Computed values

ωB97M(2) with measured sublimation enthalpies gives deposition of solid Mo from gaseous MoCl4 and CH3CH(CH3)OH by MoCl4 + 2 CH3CH(CH3)OH → Mo + 2 CH3C(CH3)O + 4 HCl, with all other species gaseous (remark: the same calculation in ωB97M-V missed its lab check) an enthalpy of reaction at 298 K of 0.86 eV.

r2SCAN+rVV10 predicts that a 2-atom Ir cluster on Ti(0001) (lowest form found, unreacted with the surface) (remark: this method missed its lab check; the slab's magnetism may be an artefact) has an Eb = [n E_adatom/slab − E_cluster/slab − (n − 1) E_slab]/n of 0.07 eV, an energy cost of splitting off one atom as an isolated adatom of 0.14 eV, an E/atom above the bulk metal of -0.53 eV and a binding energy per atom relative to free atoms (positive = bound) of 8.11 eV.

optB88-vdW//rev-vdW-DF2 gives the dissociation of Si(CH3)2(OC(CH3)(CHC(CH3)(O)))* into acac* and Si(CH3)2* on the Ru(0001) surface (acac: acetylacetonate) (remark: the same calculation in rev-vdW-DF2 missed its lab check) an activation energy from the adsorbed reactant of 0.47 eV.

PBEsol + transition-state theory with r2SCAN vibrations predicts that the point defect Si_i in ZrSi2 (Cmcm, No. 63) (remark: the same calculation in r2SCAN missed its lab check on diffusion in compounds) has a log10 of the defect diffusion coefficient along the b axis in cm²/s at 300 °C of -11.4.